Computed values

With BLYP+D3(BJ), we obtain for MgBa2S2Br2 in No. 139 a cell volume per atom of 29.2 Å3/atom.
Calculations on Cu2Pd3Ge in No. 65 (under uniaxial strain of -3% in the [010] direction) with r²SCAN+SOC yield a cell volume per atom of 13.6 Å3/atom.